First-principles data

[HSE06] C14H20O2 (space group P-1): calculated least direct gap = 4.42 eV, calculated band gap with spin-orbit coupling = 4.42 eV